DFT results

When LiSi6S (space group R-3m) is calculated with r²SCAN+rVV10, without spin-orbit coupling, averaged at 300 K, the mean hole mass is 0.41 mₑ.

When orthorhombic Lu4Ni4Pb3 (space group Immm) is calculated with r²SCAN+rVV10, the volume is 20 Å³/atom.

When monoclinic PSBr (space group P21/c) is calculated with the Bethe-Salpeter equation (on r²SCAN's bands), the total oscillator strength of the first bright exciton is 0.58 per nm³, the height of the lowest singlet exciton above the lowest triplet is 310.2 meV, the best-polarised oscillator strength of the first bright exciton is 1.7 per nm³, the binding energy of the lowest singlet exciton by the Bethe-Salpeter equation is 0.650 eV and the height of the first bright exciton above the lowest singlet is 78 meV.

We ran r2SCAN on Zr3Cd (space group I4/mmm) (no spin) and found that its formation energy is -0.1 eV/atom.

We ran r2SCAN on orthorhombic NaZnP (space group Pnma) and found that its hole mass in the heaviest direction is 1.00 mₑ, its holes' distance to the next band at their edge is 0.05 eV, its electrons' least distance to the next band, among the states near their edge is 0.00 eV, its holes' least distance to the next band, among the states near their edge is 0.00 eV, its distance from the electrons' edge to the other spin's is 0.00 eV and its distance from the holes' edge to the other spin's is 0.00 eV.

We ran a learned potential, which relaxed it where DFT didn't on CsNbO3 (space group P4mm) and found that its volume, as a learned potential alone relaxes it is 17.58 Å³ per atom, its formation energy, as a learned potential alone relaxes it is -2.670 eV per atom and its energy above rivals, as a learned potential alone relaxes it is 60 meV per atom.

We ran PBE on CaCdN (space group P4/nmm) and found that its net magnetic moment is 0.0 μB/atom.

When tetragonal ErB2C2 (space group P4/mbm) is calculated with r2SCAN, the shear modulus is 135 GPa and the Young's modulus is 329 GPa.

We ran r2SCAN on trigonal CsAg2HS2 (space group P3m1) and found that its calculated least direct gap is 0.72 eV.

We ran r2SCAN on monoclinic Tb2W2C3 (space group C2/m) (remark: 4f moments left out) and found that its net magnetic moment is 0.0 μB/atom.

When rock-salt GaTe (space group Fm-3m) is calculated with PBEsol, the coherence length without defects is 549 nm, the product of λ and the phonons' mean square energy is 87 meV², the spread of the superconducting gap over the Fermi surface is 23 %, the London penetration depth without defects is 32 nm, the logarithmic mean energy of the phonons that couple is 10.4 meV and the depairing current density without defects is 18 MA/cm².

When monoclinic Li2InGaO4 (space group Pc) is calculated with r²SCAN+rVV10, the net magnetic moment is 0.0 μB/atom.